First-principles data

HSE06 run on MgCd2HgO4 (space group Cmmm, #65) (remark: doubtful: the cell and its end members may not have kept one structure) finished: mixing energy relative to MgCd3O4 and MgHg3O4 in the Cmmm structure = -6.258 meV atom⁻¹